First-principles data

Ni₂Se (Cmcm) was studied in vdW-DF2, where its average volume per atom equals 17.8 Å³/atom.

ZrSn₂Se₅Te (P3m1) was studied in rev-vdW-DF2, where its average volume per atom equals 26.9 Å³/atom.

In₂ZnMg₃P₂N₈ (P1) was studied in PET-OMat-S (machine-learned potential), where its average volume per atom equals 12.1 Å³/atom.

Within optB88-vdW, WZnGa2 (I-4m2) is found to have an average volume per atom of 15.1 Å³/atom.

Al₅Ni₂PtCo₂ (P4mm) (P4mm ordering, 27% unlike pairs) was studied in r2SCAN, where its average volume per atom equals 12.1 Å³/atom.

Within rigid-ion Morse (force field), benitoite-type BaSi₄O₉ is found to have an average volume per atom of 12.9 Å³/atom.

Within r2SCAN, Cd₄Au₃ (I4/mmm) is found to have an average volume per atom of 19.5 Å³/atom.

TlLa₂NaTe₄ (P2/m) was studied in PBEsol, where its average volume per atom equals 35.1 Å³/atom.

Within PBEsol, HfBa₂OS₃ (Immm) is found to have an average volume per atom of 23.4 Å³/atom.

RbMoTeO6 (P312) was studied in r2SCAN, where its average volume per atom equals 16.9 Å³/atom.

Within PET-MAD-S 1.6 (machine-learned potential), SnCdCu₂S₄ (Pmm2) is found to have an average volume per atom of 21.4 Å³/atom.

Within r2SCAN+D3(BJ), Ag2TeBr6 (R-3) (R-3 order with 33% unlike pairs) is found to have an average volume per atom of 27.2 Å³/atom.